Simulation summary

According to r²SCAN+D3(BJ)-ATM, a neutral Se vacancy (next to 2 Al and 1 Ga) in a sheet of GaAlSe3 (60-atom cell) (remark: doubtful) has an electron affinity of 4.00 eV.
According to GGA-PBEsol, Br substituting for O in rock-salt ZnO in Fm-3m (1 in 16) has a computed widest gap near the Fermi level of 0.636 eV and a computed gap between filled and empty levels of 0.000 eV. As measured, undoped ZnO (P63mc) has a band gap of 3.34 eV.
According to HSE, ScPdIn<sub>2</sub> in C2/m has a density of states within about 0.2 eV of the Fermi level of 0.504 states/eV per atom.
According to PET-OMAD-S (machine-learned potential), ScZrP<sub>2</sub> in R-3m has an elastic constant C44 of 100.2 GPa, a Poisson's ratio (Hill average) of 0.271, a longitudinal speed of sound in a polycrystal of 6.709 km/s, a transverse speed of sound in a polycrystal of 3.762 km/s and an elastic Debye temperature of 476.5 K.
At the LDA level, ScMnFe<sub>2</sub>C in P4/mmm shows a density of states within about 0.4 eV of the Fermi level of 1.133 states/eV per atom and a largest spin moment on one atom of 1.377 μB.
According to r²SCAN, a rhenium atom occupying a molybdenum lattice site (6-fold site) in Mo<sub>3</sub>C<sub>2</sub>Si in P6<sub>3</sub>/mmc (1 in 24) has a lattice constant a of 3.090 Å, a lattice constant c of 17.34 Å, a mean distance from the doped site to its 6 nearest neighbours of 2.181 Å and a change in volume per atom of -0.090 %.
At the r²SCAN level, a neutral Ag-on-Mg antisite (site 2 of 2) in Mg3AgIn12 in P4/mmm (32-atom cell) shows a density of states within about 0.4 eV of the Fermi level of 0.395 states/eV per atom.
According to mBEEF, Ru substituting for Ni in delta-Al3Ni2 in P-3m1 (1 in 12) has a density of states within about 0.4 eV of the Fermi level of 0.318 states/eV per atom.
According to HSE, a zirconium atom occupying a platinum lattice site (site 1 of 3) in platinum(II) sulfide in P4<sub>2</sub>/m (1 in 16) (remark: doubtful: it includes the strain energy of another functional's geometry) has a substitution energy of -0.93 eV.
At the vdW-DF3-opt2 level, a neutral As vacancy (site 3 of 4) in In2AlAs2Sb in P1 (24-atom cell, from the pure elements) (remark: doubtful: it includes the strain energy of another functional's geometry) shows a formation energy of 1.70 eV.
At the GGA-PBEsol level, Ti4Cu5Ag in Cmmm (remark: doubtful: the cell and its end members may not have kept one structure) shows an energy of mixing from Ti2Cu3 and Ti2Ag3 in the I4/mmm structure of 36.15 meV/atom.
At the r²SCAN level, the (11-20) surface of lithium hexafluoroplumbate in P-31m (10.1 Å film) (remark: doubtful: it includes the strain energy of another functional's geometry) shows a surface energy of 0.94 J/m².